PBEsol gives a (10-10)-oriented surface of Sc<sub>2</sub>YN<sub>3</sub> in P-3m1 (5.6 Å film) a density of states within about 0.2 eV of the Fermi level of 0.457 states/eV per atom.

PBEsol predicts that a (001)-oriented surface of MoP<sub>4</sub> in C2/c (5.4 Å film) has a density of states within about 0.2 eV of the Fermi level of 0.355 states/eV per atom.

PBE predicts that a (001)-oriented surface of Sn<sub>2</sub>In<sub>2</sub>Au in C2/m (12.7 Å film) has a density of states within about 0.2 eV of the Fermi level of 0.504 states/eV per atom.

r2SCAN gives a (001)-oriented film of GaAu (about 9 Å thick, with In for the outermost Ga) (remark: doubtful) a density of states within about 0.2 eV of the Fermi level of 0.366 states/eV per atom.

PBE predicts that a (11-20)-oriented surface of CuAu in P-6m2 (7.1 Å film) has a density of states within about 0.2 eV of the Fermi level of 0.336 states/eV per atom.

PBEsol gives Ga4AlN3P2 in R3m a density of states within about 0.2 eV of the Fermi level of 0.046 states/eV per atom, a shear modulus (Hill average) of 68.54 GPa, a Young's modulus (Hill average) of 173.9 GPa, an elastic constant C11 of 221.2 GPa, an elastic constant C12 of 72.83 GPa and an elastic constant C13 of 65.86 GPa.

MS2 gives a (100)-oriented surface of PtCoGeSi in P2<sub>1</sub> (9.6 Å film) a density of states within about 0.2 eV of the Fermi level of 0.533 states/eV per atom.

PBEsol gives the (110) surface of Nb2WMo2 in C2/m (8.5 Å film) a density of states within about 0.2 eV of the Fermi level of 0.821 states/eV per atom.